Calculated properties

Cu substituting for Ir at the (111) coherent twin boundary in Ir in Fm-3m was studied in r2SCAN meta-GGA (remark: not checked against measurements), where its segregation energy at the site closest to the fault plane (negative = bound) equals -0.182 eV.

The Hg(Al) defect in corundum (Al2O3) (charge-state-specific ground-state geometry) was studied in DD-r²SCAN (remark: not checked against measurements), where its min eig(Pij), elastic dipole tensor, q = -1, EF − E_VBM = 0 (positive for expansion) equals 12.6 eV, its middle principal elastic dipole moment at charge -1, Fermi level at VBM (sign convention: positive expands the crystal) equals 30.6 eV and its highest principal component of the elastic dipole tensor, P_max (charge state -1, Fermi level at the valence band maximum, positive for expansion of the host) equals 30.6 eV.

Within scalar-relativistic Hartree-Fock, an isolated Ca⁰–Ni⁰ atom pair (lowest state found, referenced to the free atoms) (remark: not checked against measurements) is found to have a pair potential V(r) at r = 0.2 Å of 10468.6 eV, a pair potential V(r) at r = 0.25 Å of 6442.3 eV, a pair potential V(r) at r = 0.3 Å of 4130.2 eV, a pair potential V(r) at r = 0.35 Å of 2775.9 eV, a pair potential V(r) at r = 0.4 Å of 1954.3 eV and a pair potential V(r) at r = 0.45 Å of 1428.7 eV.

Within rev-vdW-DF2, the CHC adlayer on the Si-terminated NbSi2(10-12) surface (surface cell area 1.53 nm²) (remark: the surface itself rearranges; lies above a mixture of thinner and denser layers in rev-vdW-DF2) is found to have a Φ(θ = 9.8 nm⁻²) of 3.58 eV and a mean Bader charge per adsorbate at 9.8 per nm² of -1.86 e.

The etch step (*CH2)SiF2(CH3) + HF(g) + NH3(g) → *CH3 + NH3(g) + SiF3(CH3)(g) (HF breaking the last Si-C back bond, with NH3 as the proton's relay) on hydroxylated α-cristobalite SiO2(101) (4.9 OH/nm², single silanols) (1.63 nm² surface cell) was studied in HSE06-D3(BJ)//r²SCAN+rVV10, where its theoretical initial thin-slab band gap including surface states equals 7.41 eV, its slab valence band maximum (VBM) including surface states, relative to vacuum, before reaction equals -8.80 eV, its lowest unoccupied level of the slab relative to the vacuum level before reaction equals -1.40 eV, its theoretical thin-slab band gap including surface states after the reaction step and removal of any gaseous product equals 7.56 eV, its top of the slab's occupied states relative to vacuum at the end of the step, with any evolved gas removed equals -8.84 eV and its slab LUMO energy vs. vacuum after reaction, with any gas-phase product removed equals -1.28 eV.

an adlayer of iPr-dad on Ni/Si-terminated NiSi(111) (1.54 nm² cell, iPr-dad: 1,4-diisopropyl-1,4-diazabutadiene) was studied in r²SCAN+rVV10//rev-vdW-DF2 (remark: not checked against measurements), where its coverage-averaged adsorption energy at 0.6/nm², per adsorbate, negative when stable equals -3.64 eV, its coverage-averaged adsorption energy at 1.3/nm², per adsorbate, negative when stable equals -3.49 eV, its coverage-averaged adsorption energy at 1.9/nm², per adsorbate, negative when stable equals -2.99 eV and its coverage-averaged adsorption energy at 2.6/nm², per adsorbate, negative when stable equals -2.31 eV.

An O atom (of a hydroxyl; neighbours Ga at 1.93 Å (which has 4 O), Zn at 2.06 Å (4 O), Zn at 2.23 Å (5 O); H at 0.995 Å; 0.99 Å from the defect) at an O vacancy holding two H (charge +2; as one H on metal and a hydroxyl; the missing O was bonded to 1 In, 1 Ga and 2 Zn; nearest metals In at 2.0 Å, Zn at 2.2 Å, Zn at 2.4 Å, Ga at 2.6 Å and Zn at 3.5 Å) in amorphous mixed oxide of indium, gallium and zinc in the atomic proportions 1:1:2 was studied in HSE06 on r²SCAN geometries (remark: such values missed their lab check; a learned potential made the glass; includes a lasting rearrangement of the glass), where its ¹⁷O quadrupolar coupling constant C_Q equals -4.80 MHz and its EFG asymmetry parameter η equals 0.51.

Within rev-vdW-DF2//r²SCAN+rVV10, the reaction O-H* + TiCl4 → O-TiCl3* + HCl (first ligand exchange) on hydroxylated anatase TiO2(001) surface with a terminal OH density of 4.7 nm⁻² (1.28 nm² surface cell) (remark: not checked against measurements) is found to have a best-site reaction energy including product desorption, from separated reactants to separated products (best of the sites found) of -0.22 eV.

Within r2SCAN meta-GGA, an O atom (bonded to 2 In and 1 Ga at 1.81 to 2.11 Å) (the lower in coupling of 2 such) in amorphous In-Ga-Zn oxide (In:Ga:Zn = 1:2:1) (defect-free, quenched sample 2) (remark: such values missed their lab check; a learned potential made the glass) is found to have a ¹⁷O quadrupolar coupling constant C_Q of 5.03 MHz and an EFG asymmetry parameter η of 0.15.

the second intermediate in the aqueous cleavage of the Si-Si bond of SiH2(OH)-Si(SiH3)2GeH3 (a cluster model of SiGe) by F⁻ (3 further explicit waters, etchant at 1 mol/L, associative path; at this point: with the bond broken and a new group on the center) was studied in B3LYP-D4/C-PCM, where its silicon–silicon separation along the bond to the leaving group equals 4.463 Å, its internuclear separation R(Si–F) of the new bond equals 1.631 Å and its entering group–reaction centre–leaving group bond angle equals 138 °.

Within DFT-LDA, polar o-Hf0.5Zr0.5O2 with 12.5% of the cations replaced by Y and 3.12% of the O sites left vacant as compensation ((001) thin film under +2% epitaxial strain, equal biaxial, one Hf14Zr14Y4O62 SQS supercell, single-domain, Cartesian 1 along the longest lattice vector of the polar cell, 3 along +P with fluorite as the zero of polarization) (remark: not checked against measurements) is found to have an elastic constant C44 of 73 GPa, an elastic constant C55 of 59 GPa and an elastic constant C66 of 91 GPa.

Within r²SCAN+rVV10//rev-vdW-DF2, solid Ni(C14H23)2 (C14H23 has SMILES CC(C)c1cc(C(C)C)c(C(C)C)[cH-]1) (molecular crystal, space group P-1, 1 formula unit per primitive cell) (remark: the same calculation in rev-vdW-DF2 missed its lab check on differences between like compounds; melting and decomposition are ignored) is found to have a decadic logarithm of the saturation pressure p_sat in Pa at 25 °C of -8.3, a decadic logarithm of the saturation pressure p_sat in Pa at 175 °C of 0.4, a decadic logarithm of the saturation pressure p_sat in Pa at 225 °C of 2.1, a decadic logarithm of the saturation pressure p_sat in Pa at 275 °C of 3.5 and a temperature for a sublimation pressure of 1 Torr of 498 K.

an isolated Li⁰–Tc⁰ atom pair (lowest unrestricted SCF solution located) was studied in scalar-relativistic LDA (remark: unlike r2SCAN's), where its net number of unpaired electrons at 0.1 Å equals 0.00, its net number of unpaired electrons at 0.125 Å equals 0.00, its net number of unpaired electrons at 0.15 Å equals 0.00 and its net number of unpaired electrons at 1.4 Å equals 2.

Within r²SCAN+rVV10, Mg+Hf co-substituted GaN in the zinc blende structure (cation site fractions: Mg 4.17%, Hf 4.17%) (no applied stress, one SQS realization with cell contents Ga44Mg2Hf2N48) is found to have an average effective coordination number of Ga of 4.0, a mean Ga bond length of 1.947 Å, an average effective coordination number of Hf of 4.0, a mean Hf bond length of 2.034 Å, an average effective coordination number of Mg of 4.0 and a mean Mg bond length of 2.037 Å.

Within harmonic transition-state theory on RPBE//rev-vdW-DF2, the reaction Ti(N(CH3)2)(NH3)* → Ti(HN(CH3)2)(NH2)* on N/Ti-terminated TiN(100) is found to have a log10 of the forward rate constant in s⁻¹ at 200 °C of 5.4, a log10 of the forward rate constant in s⁻¹ at 300 °C of 6.8, a log10 of the forward rate constant in s⁻¹ at 400 °C of 7.8 and a log10 kb(300 °C) in s⁻¹, backward reaction of 4.9.

Within RPBE//rev-vdW-DF2, CCCC dissociation into CCC and atomic C on the Al-terminated (001) surface of θ-CuAl2 (remark: a much lower path may exist) is found to have a forward activation barrier from the adsorbed reactant of 1.53 eV.

Within DD-RSH-CAM, interstitial P in Si2ON2 in Cmc21 (remark: a lower state may be missing; a further charge may be stable; this method missed its lab check) is found to have a max. stable charge state q of 3 e and a lowest stable charge state q of -3 e.

Within transition-state theory on r²SCAN+rVV10, tricarbonyl(1,3-cyclohexadiene)ruthenium adsorbed on a full inhibitor layer of acetic acid (bound by AcOH → C2H3O2* + ½ H2; 7.6 per nm²) on pristine Ru(0001) (lateral cell area 1.57 nm², under 10 Pa of gas) (remark: not checked against measurements; with estimated vibrations) is found to have a log₁₀ of the equilibrium fractional surface coverage of the undissociated molecule at 250 °C, reactions excluded of -10.5.

Within PBEsol on rescaled r²SCAN geometries, a substrate-free layer, 0.72 nm thick, parallel to the (100) plane of NiAl in Pm-3m (conduction along [011] at 300 K, ordered array of 6.1 chlorine adatoms per nm² on the upper face of 5 atomic layers ending in aluminum on both sides) (remark: not checked against measurements) is found to have a ballistic conductance per unit width G/W of 7.92 G₀/nm, a Sharvin conductance per unit area of 0.858 ×10¹⁵ S/m², an area-normalized ballistic conductance relative to bulk of 0.832 and a bulk-normalized conductivity (CRTA, same τ as bulk) of 0.870.

Within DFT (PBEsol), Sr-substituted Pbca ZrO2 (antipolar orthorhombic), Sr/(all cations) = 3.12%, compensating O vacancy site fraction = 1.56% (0% biaxial strain relative to the polar phase's (111) plane, lowest-energy orientation for this phase, one Zr31SrO63 SQS cell) (remark: not checked against measurements) is found to have a minimum pseudocubic lattice parameter of 5.041 Å, a second-longest pseudocubic lattice parameter of 5.099 Å and a max(apc, bpc, cpc) of 5.264 Å.

Within HSE06 ΔSCF on r²SCAN geometries, an O atom (neighbours Ga at 1.92 Å (which has 3 O), Zn at 1.93 Å (3 O), Zn at 1.94 Å (4 O), Zn at 2.08 Å (4 O); 2.83 Å from the defect) at an O vacancy (charge 0; the missing O was bonded to 2 Ga and 1 Zn; nearest metals Ga at 1.5 Å, Ga at 1.6 Å, Zn at 1.9 Å, Zn at 3.1 Å and Ga at 3.7 Å) in low-density amorphous InGaZnO4 (5.24 g/cm³) (remark: not checked against measurements; a learned potential made the glass) is found to have an oxygen 1s core-level binding energy minus its mean value in the film without defects of 0.95 eV.

dissociation of adsorbed cyclo[CH2CH2CH2CH2CH2CH2CH2CH2] into cyclo[CH2CH2CH2CH2CH2CH2CH2CH]* and H* on Cu(111) was studied in harmonic transition-state theory on optB88-vdW//rev-vdW-DF2 (remark: the same calculation in rev-vdW-DF2 missed its lab check on barriers), where its log10 of the forward rate constant in s⁻¹ at 200 °C equals -2.7, its log10 of the forward rate constant in s⁻¹ at 300 °C equals 0.0, its log10 of the forward rate constant in s⁻¹ at 400 °C equals 1.9, its log10 of the reverse reaction rate per site in s⁻¹ at unit coverages and 300 °C equals 9.6 and its log10 of the fraction of gas-phase collisions with the surface that lead to reaction at 300 °C equals -9.6.

the P21/c monoclinic phase of Hf0.5Zr0.5O2 with Ce dopants occupying 6.25% of cation sites (+3% biaxial strain relative to the polar phase's (111) plane, lowest-energy orientation for this phase, one Hf15Zr15Ce2O64 SQS cell) was studied in r²SCAN+rVV10 (remark: not checked against measurements), where its mean static relative permittivity at constant strain equals 21.1, its clamped out-of-plane static dielectric constant, long axis tilted ~55° and 2-fold axis ~55° from the film normal, the normal lying within the obtuse angle equals 21.3, its mean optical dielectric constant equals 4.99, its smallest eigenvalue of the static εr tensor at zero strain change equals 17.6, its intermediate principal value of the clamped static dielectric tensor equals 21.9 and its largest eigenvalue of the static dielectric tensor at fixed strain equals 23.6.

Within r2SCAN meta-GGA, a Ga atom (bonded to 4 O; 3.79 Å from the defect) at interstitial H (charge -1; as a hydroxyl; nearest metals Ga at 2.0 Å, Ga at 2.5 Å, Ga at 2.5 Å, Ga at 3.1 Å and Ga at 3.7 Å) in a-Ga2O3 (remark: not checked against measurements; a learned potential made the glass; metals trap two of the electrons, and in HSE06 such forms are almost never as stable as charge +1; without the cell's charged background, about 0.2 eV higher per unit of positive charge; with the core hole its sign may differ) is found to have an initial-state gallium 1s core-electron binding energy minus its mean value in the film without defects of -0.30 eV and a Ga 1s binding energy shift in the initial-state approximation, relative to the same atom without the defect of 0.06 eV.

Within r²SCAN+rVV10, cation-anion co-doped m-HfO2 (P21/c), Sc on 3.12% of cation sites, F on 1.56% of anion sites (no applied stress, one SQS realization with cell contents Hf31ScO63F) (remark: not checked against measurements) is found to have a mean optical dielectric constant of 4.55.

MoO2Cl2 adsorbed on Si(100)-(2×1):Cl with one Cl per dimer atom (1.18 nm² supercell) was studied in rev-vdW-DF2//r²SCAN+rVV10 (remark: not checked against measurements), where its energy change on adsorption of the intact molecule (negative if bound) equals -0.26 eV.

Cu on Ga's site in zinc-blende GaP in F-43m (in its lowest form at each charge) was studied in DD-r²SCAN (remark: not checked against measurements), where its (-1/-2) level relative to the valence band maximum equals 0.87 eV, its rate of change with pressure of ET − EV for the (-1/-2) level equals 1 meV/GPa and its rate of change with pressure of EC − ET for the (-1/-2) level equals -19 meV/GPa.

Si on Ga's site next to a vacancy of N in wurtzite GaN in P63mc (net spin 1 μB at charge +3 and 0 μB at charge +2, in a metastable form at charge +3) was studied in DD-r²SCAN (remark: one charge is never the lowest (negative U); the pair isn't bound at some charges; such values missed their lab check), where its Franck–Condon shift dFC in charge state +3, from the geometry of charge state +2 equals 0.85 eV, its Huang–Rhys factor in charge state +3, starting from the geometry of charge state +2 equals 30, its effective phonon energy ħΩ in charge state +3, along the +3/+2 configuration coordinate equals 25 meV, its Franck–Condon shift dFC in charge state +2, from the geometry of charge state +3 equals 0.96 eV, its Huang–Rhys factor in charge state +2, starting from the geometry of charge state +3 equals 30 and its effective phonon energy ħΩ in charge state +2, along the +3/+2 configuration coordinate equals 29 meV.

Within B2GP-PLYP-D3(BJ)//ωB97X-D3(BJ), dissociative electron ionisation of an isolated HfFCl molecule into HfF⁺, atomic chlorine and 2 outgoing electrons (remark: not checked against measurements) is found to have a thermodynamic threshold energy at 0 K of 12.21 eV.

gaseous Ga(C5Me5)Me⁻ (singlet, rearranged, anion of: methyl(pentamethylcyclopentadienyl)gallium) was studied in ωB97X-D3(BJ), where its stockholder (Hirshfeld) charge on Ga equals 0.06 e.

zinc- and hafnium-codoped wurtzite GaN, with 8.33% and 8.33% of cation sites occupied, respectively ((0001) film, εxx = εyy = -2%, single SQS cell (Ga40Zn4Hf4N48)) was studied in r²SCAN+rVV10, where its average effective coordination number of N equals 4.0 and its mean N bond length equals 1.943 Å.

the reaction Mo(CH2CHCH2)Cp(CO)2(g) + 3 chd(g) → Mo(s) + 3 C6H6(g) + 8/3 CH3CHCH2(g) + 2 CO(g) (chd: 1,3-cyclohexadiene) was studied in ωB97M(2) with measured sublimation enthalpies (remark: the same calculation in ωB97M-V missed its lab check), where its enthalpy of reaction at 298 K equals -0.78 eV.